Calculated properties

r²SCAN+rVV10 run on YFe₄Ge₂ (Pnnm) finished: mass density = 7.28 g/cm^3, energy above the lowest-energy combination of other phases = 45 meV/atom, energy of cohesion = 4.91 eV/atom, DOS at the Fermi level = 0.45 per eV per atom
r2SCAN run on CaInCrSe4 (Imma) finished: mass density = 4.71 g/cm^3, energy above the lowest-energy combination of other phases = 119 meV/atom, energy of cohesion = 3.67 eV/atom
r²SCAN+rVV10 run on Sc7As2Te2 (Imm2) finished: mass density = 4.97 g/cm^3, energy above the lowest-energy combination of other phases = 52 meV/atom, energy of cohesion = 4.78 eV/atom, DOS at the Fermi level = 0.50 per eV per atom
r²SCAN+rVV10 run on CdS (P63mc) finished: mass density = 4.79 g/cm^3, energy above the lowest-energy combination of other phases = -393 meV/atom, energy of cohesion = 2.99 eV/atom; vs expt.: CdS (hexagonal, P63mc): density = 4.82 g/cm³ (298 K); CdS (phase not stated): cohesive energy = 132 kcal/mol, or 2.86 eV per atom (four-coordinate structure)
r²SCAN+rVV10 run on Sr₃Bi₂O (Pbam) finished: mass density = 6.33 g/cm^3, energy above the lowest-energy combination of other phases = 73 meV/atom, energy of cohesion = 3.91 eV/atom
r²SCAN+rVV10 run on La₃SnSi (Cmmm) finished: mass density = 6.09 g/cm^3, energy above the lowest-energy combination of other phases = 52 meV/atom, energy of cohesion = 4.96 eV/atom, DOS at the Fermi level = 0.73 per eV per atom
r2SCAN run on Mg₂ZrCu (P4/nmm) finished: mass density = 4.31 g/cm^3, energy above the lowest-energy combination of other phases = 18 meV/atom, energy of cohesion = 3.33 eV/atom, DOS at the Fermi level = 0.37 per eV per atom
r²SCAN+rVV10 run on Li₃SmCl₆ (R3) finished: mass density = 2.95 g/cm^3, energy above the lowest-energy combination of other phases = 48 meV/atom